Calculated properties

Crystal & System & Functional & Remark & Result \\
\hline
a free-standing (101) film of 5 cation layers cut from tetragonal (P42/nmc) HfO2 & indexed on a 3.6 × 3.6 × 5.2 Å cell, at +3% biaxial strain, bare, held to its symmetry & r2SCAN+rVV10 & not checked against measurements; keeps its phase only while its symmetry is held & mean cation–anion bond length in cation layer 1 (numbered from the surface, average of the two faces) 2.133 Å; mean cation–anion bond length in cation layer 2 (numbered from the surface, average of the two faces) 2.136 Å; mean cation–anion bond length in cation layer 3 (numbered from the surface, average of the two faces) 2.140 Å \\
polar orthorhombic (Pca21) HfO2 with B on 12.5% of the cation sites and compensating vacancies on 3.12% of the O sites & stress-free, one quasi-random Hf28B4O62 cell & DFT-r2SCAN & not checked against measurements & Hill average of the bulk modulus, KH 170 GPa; modulus of rigidity (Hill average) 82 GPa \\